Simulation summary

* MoP (space group P-6m2, hexagonal), bismuth impurity atoms dissolved, element-rich limits at μi = μi(pure element) or where a vacancy formation energy reaches zero, other compounds neglected: optB86b-vdW on r²SCAN geometries (remark: the same calculation in r2SCAN missed its lab check) equilibrium activation energy of diffusion by P vacancies, from its most stable site (Mo-rich) 4.11 eV, equilibrium activation energy of diffusion by P vacancies, from its most stable site (P-rich) 5.58 eV